Task: estimate the PET-OMat-S (machine-learned potential) result for Al2NP (space group P3m1).
Answer: atomic volume 15.3 A^3/atom